Simulation summary

With SCAN, we obtain for Y3PdLiAg [I4/mmm] (remark: doubtful: it includes the strain energy of another functional's geometry) an energy of mixing ΔE_mix (reference states: Y3PdAg2 and Y3PdLi2, both in space group P4/mmm) of -30.64 meV atom⁻¹.